formula, system, functional, remark, result
low-density a-InGaZnO4 model with ρ = 4.75 g·cm⁻³, "Zn atom (neighbours O at 1.84, 1.87 and 1.94 Å; nearest metal Ga at 2.71 Å; 2.36 Å from the defect) at an O vacancy (charge +2; the missing O was bonded to 1 In, 1 Ga and 1 Zn; nearest metals In at 2.3 Å, Zn at 2.4 Å, Ga at 2.7 Å, Zn at 2.9 Å and Zn at 3.5 Å)", HSE06 ΔSCF on r2SCAN geometries, "not checked against measurements; a learned potential made the glass; includes a lasting rearrangement of the glass; without the cell's charged background, about 0.2 eV higher per unit of positive charge", core-level Zn 2p binding-energy shift (relative to its element's mean in the defect-free film) 0.72 eV
additional H atom in a-TiSi, "energetically preferred site at half saturation, equilibrated with an ideal H2 gas reservoir, averaged over cells", RPBE on rescaled r2SCAN geometries, not checked against measurements; a learned potential made the glass, log10 of the gas pressure in bar (25 °C) -2.0; log10 of the gas pressure in bar (100 °C) -0.2; log10 of the gas pressure in bar (400 °C) 3.1
the reaction SiH2F* → SiH2* + F* on Ru(0001), -, harmonic transition-state theory on rev-vdW-DF2, this method missed its lab check on barriers, "log10 of the forward rate constant in s⁻¹ (200 °C) -2.7; log10 of the forward rate constant in s⁻¹ (300 °C) 0.0; log10 of the forward rate constant in s⁻¹ (400 °C) 1.9; log10 of the backward rate constant in s⁻¹ (300 °C, per site at unit coverages) 9.5"
Mo(NH3)Br* → Mo(NH2)Br* + H* on the Mo/N-terminated β-Mo2N(001) surface, -, harmonic transition-state theory on r2SCAN+rVV10//rev-vdW-DF2, the same calculation in rev-vdW-DF2 missed its lab check on barriers; the program warned about an electronic state, "log10 of the backward rate constant in s⁻¹ (300 °C, per site at unit coverages) -2.8"
an extra Ca atom in amorphous SiBCN with 8% H, "charge 0, mean over cells' lowest sites", HSE06 on r2SCAN geometries, not checked against measurements; the glass is a bond-switching model; the guest binds to a flaw of the glass in some cells; the glass settled further in some cells, solution energy (against a free Ca atom) -5.10 eV
"Pca2₁ Hf0.5Zr0.5O2 with 6.25% Ni on cation sites, compensated by vacancies on 3.12% of O sites", "cell relaxed to zero stress, single Hf15Zr15Ni2O62 SQS, all units switched together through Pbcm, oxygen penetrating the cation planes", GGA-PBEsol, not checked against measurements, "switching barrier 161.9 meV per formula unit; energy of the reversed state relative to the start, with the dopants left in place 25.1 meV per formula unit; spontaneous polarization (half the charge switched along c) 69.7 μC/cm²"
substitutional Ta on the Al site at the Σ5(310)[001] symmetric tilt grain boundary of CsCl-type RuAl, GB solute coverage = 1.18 atoms nm⁻², r2SCAN + Landauer transport, this method missed its lab check on pure metals' clean boundaries; the solute hardly binds there; the solute's site lies off the boundary plane; may not be converged, specific resistance added to the clean boundary's 0.030 fΩ m²; specific resistance 2.42 fΩ m²; mean electron reflection probability 76.0 %; Landauer conductance per area 0.3137 ×10¹⁵ S/m²
"CH3NCH* → CH3N* + CH* on TiSi2(021) (C49, Si-term., a < c < b)", -, harmonic transition-state theory on r2SCAN+rVV10//rev-vdW-DF2, the same calculation in rev-vdW-DF2 missed its lab check on barriers, "log10 of the forward rate constant in s⁻¹ (200 °C) 5.4; log10 of the forward rate constant in s⁻¹ (300 °C) 6.7; log10 of the forward rate constant in s⁻¹ (400 °C) 7.6; log10 of the backward rate constant in s⁻¹ (300 °C, per site at unit coverages) -3.9"